First-principles data

compound; symmetry; case; functional; remark; result
FeCo2Ni intermetallic; P4/mmm, tetragonal; under biaxial strain of +2.4% in the (001) plane; EAM (force field); -; "strain energy 2.501 meV per atom; half-trace of the in-plane stress tensor (compression negative) 1.104 GPa"
cesium thallium chloride (CsTlCl3); Fm-3m, cubic; +2% [110] uniaxial strain; r²SCAN; -; "strain energy 0.424 meV per atom; uniaxial stress (tension positive) 0.238 GPa"
hafnium zirconium titanium oxide (Hf2ZrTiO8); Cm, monoclinic; under biaxial strain of -3% in the (010) plane; r²SCAN; doubtful; strain energy 30.10 meV per atom
BN; -; sheet, +2.4% uniaxial strain along a shortest lattice vector; PBEsol; doubtful: it includes the strain energy of another functional's geometry; strain energy 16.31 meV per atom
Fe2Co3Pt3; P-4m2; +3% shear strain between [001] and [100]; PET-OMat-S (machine-learned potential); -; "strain energy 5.256 meV per atom; shear stress τ 4.407 GPa"
Sb2Se3; Pnma, orthorhombic; +0.75% [010] uniaxial strain; MACE-MPA-0+D3(BJ) (machine-learned potential); -; "strain energy 0.189 meV per atom; uniaxial stress (tension positive) 0.284 GPa"
tungsten molybdenum nitride (W3Mo2N5); P-6m2, hexagonal; +1.6% [11-20] uniaxial strain; PET-MAD-S 1.6 (machine-learned potential); -; "strain energy 2.804 meV per atom; uniaxial stress (tension positive) 5.597 GPa"
α-Si3N4; P31c; +1.6% biaxial strain in the (0001) plane; PET-MAD-S 1.6+D3(BJ) (machine-learned potential); -; "strain energy 7.813 meV per atom; half-trace of the in-plane stress tensor (compression negative) 7.449 GPa"
SnTiS3Se; P3m1, trigonal; under biaxial strain of -1.5% in the (0001) plane; LDA; -; "strain energy 5.091 meV per atom; half-trace of the in-plane stress tensor (compression negative) -2.738 GPa"
Y3ScSi6N8O6; Cm; +0.5% uniaxial strain along [100]; PBEsol; -; "strain energy 0.229 meV per atom; uniaxial stress (tension positive) 1.433 GPa"
Si3C5; -; sheet, biaxial in-plane strain ε = -1.6%; PBEsol; -; "strain energy 9.856 meV per atom; average in-plane stress (tensile positive) -5.005 N/m"
zinc cadmium telluride (ZnCd3Te4); P-43m, cubic; -2.4% [110] uniaxial strain; MACE-MPA-0 (machine-learned potential); -; "strain energy 2.430 meV per atom; uniaxial stress (tension positive) -0.935 GPa"
aluminum indium antimonide (Al5InSb6); P31m, trigonal; under biaxial strain of +1% in the (0001) plane; PBE; -; "strain energy 2.055 meV per atom; half-trace of the in-plane stress tensor (compression negative) 1.035 GPa"
cesium mercury fluoride (Cs2HgF4); I4/mmm, tetragonal; under biaxial strain of +3% in the (001) plane; PBE+D3(BJ); -; "strain energy 7.244 meV per atom; half-trace of the in-plane stress tensor (compression negative) 1.685 GPa"
RhCo intermetallic; P-6m2, hexagonal; under biaxial strain of -1% in the (0001) plane; PET-OMat-S (machine-learned potential); -; "strain energy 2.845 meV per atom; half-trace of the in-plane stress tensor (compression negative) -3.529 GPa"
indium gallium aluminum oxide (InGa2AlO6); R3, rhombohedral; +1.5% [0001] uniaxial strain; SevenNet-0 (machine-learned potential); -; "strain energy 1.639 meV per atom; uniaxial stress (tension positive) 3.372 GPa"
titanium sulfide (TiS2); P-3m1, trigonal; +2.4% biaxial strain parallel to (0001), zero out-of-plane strain; r2SCAN+rVV10; -; "strain energy 11.43 meV per atom; half-trace of the in-plane stress tensor (compression negative) 4.131 GPa"
Ge3SiO8; P2; +4.5% uniaxial strain along [100], other dimensions held; PBE; -; "strain energy 19.48 meV per atom; uniaxial stress (tension positive) 15.29 GPa"
chromium iron oxide (CrFeO3); R-3, rhombohedral; +1.2% [0001] uniaxial strain; MACE-MPA-0 (machine-learned potential); -; "strain energy 0.691 meV per atom; uniaxial stress (tension positive) 1.788 GPa"
LiGaW2O8; P2/c; +1.5% shear strain between [001] and [010]; SevenNet-0 (machine-learned potential); -; "strain energy 0.506 meV per atom; shear stress τ 0.958 GPa"
rock-salt NbC; Fm-3m, cubic; under biaxial strain of -0.8% in the (001) plane; PET-OMat-S (machine-learned potential); -; "strain energy 3.010 meV per atom; half-trace of the in-plane stress tensor (compression negative) -5.431 GPa"
tin molybdenum sulfide (SnMoS4); P-6m2, hexagonal; under biaxial strain of -2% in the (0001) plane; LDA; -; "strain energy 12.71 meV per atom; half-trace of the in-plane stress tensor (compression negative) -5.487 GPa"
NbSi7C8; P3m1, trigonal; under biaxial strain of +3% in the (0001) plane; PET-MAD-S 1.6 (machine-learned potential); -; "strain energy 30.17 meV per atom; half-trace of the in-plane stress tensor (compression negative) 14.08 GPa"
Cs2FCl; R-3m, rhombohedral; under biaxial strain of -1.2% in the (0001) plane; PBEsol; -; "strain energy 0.730 meV per atom; half-trace of the in-plane stress tensor (compression negative) -0.287 GPa"
HfSn3S3Se5; Pm; -2.25% biaxial strain in the (001) plane; SevenNet-0+D3(BJ) (machine-learned potential); -; "strain energy 8.625 meV per atom; half-trace of the in-plane stress tensor (compression negative) -2.629 GPa"
molybdenum gallium arsenide (Mo6GaAs); Pm-3, cubic; under biaxial strain of +2% in the (001) plane; PET-MAD-S 1.6 (machine-learned potential); -; "strain energy 15.57 meV per atom; half-trace of the in-plane stress tensor (compression negative) 8.523 GPa"
PtCd2Zn intermetallic; P4/mmm, tetragonal; [001] axis strained by +2%, remaining dimensions unchanged; PBEsol; doubtful; "strain energy 2.635 meV per atom; uniaxial stress (tension positive) 3.216 GPa"
MnFePd6 intermetallic; P4/mmm, tetragonal; under biaxial strain of +0.75% in the (001) plane; PET-OMat-S (machine-learned potential); -; "strain energy 0.793 meV per atom; half-trace of the in-plane stress tensor (compression negative) 1.113 GPa"
hafnium zirconium nitride (HfZr5N6); P-6m2, hexagonal; +2.25% shear, axes [0001] and [1-100]; PET-OMat-S (machine-learned potential); -; "strain energy 2.120 meV per atom; shear stress τ 2.499 GPa"
MnCo4Ni3; P-4m2; +1% uniaxial strain along [001]; MEAM (force field); -; "strain energy 0.541 meV per atom; uniaxial stress (tension positive) 1.558 GPa"
CdI2-type SnSe2; -; [1-100] axis strained by +2%, remaining dimensions unchanged; rev-vdW-DF2; -; "strain energy 3.093 meV per atom; uniaxial stress (tension positive) 1.804 GPa"
HP3-SiS2; -; +1.6% biaxial strain parallel to (001), zero out-of-plane strain; revPBE+D3(BJ); doubtful: it relaxed to a cell whose proportions differ from the given one's by over 8%; "strain energy 2.176 meV per atom; half-trace of the in-plane stress tensor (compression negative) 1.042 GPa"